Compound; Space group; Theory; Result
monoclinic Zn3AsI3; Pm; PBEsol; "polycrystalline transverse sound velocity 1.653 km s⁻¹; Debye temperature from elastic constants 175.9 K"
hexagonal TiNbGaC; P6_3mc; PBEsol; E_f -0.76 eV atom⁻¹